PBEsol ΔSCF on r2SCAN+rVV10 geometries predicts that a surface Cu atom (bonded to 2 O, and to Cl of the adsorbate; 0.5 Å below the adsorbate-free surface's top heavy atom) beside reacted Si2Cl6 (split into Cl4Si2 (on Cu and O) and 2 × Cl (on Cu)) on clean Cu2O(111) surface (surface coverage 0.81 nm⁻²) (remark: its lab check passed, but had no case like this; another termination may be more stable; the surface is metastable, as it has a lower form; its calibration, in a metal, may not carry over; other products may be lower; less sure, as electrons probably drifted into a level that the hole pulls down; less sure for a transition metal in a compound) has a Cu 2p3/2 BE (vs. E_vac of the adsorbate-free surface, one-point calibration to experiment) of 936.97 eV.
RPBE ΔSCF on r2SCAN+rVV10 geometries gives a surface Cu atom (bonded to 9 Cu, and to C of the adsorbate; 0.1 Å above the adsorbate-free surface's top heavy atom; one of 2 alike) beside intact adsorbed CF2 on bare Cu(111) (coverage 1.14 per nm²) (remark: its lab check passed, but had no case like this) a BE(Cu 2p3/2) relative to the Fermi edge with single-line experimental calibration of 932.97 eV and a XPS chemical shift of Cu 2p3/2 from the substrate component of 0.16 eV.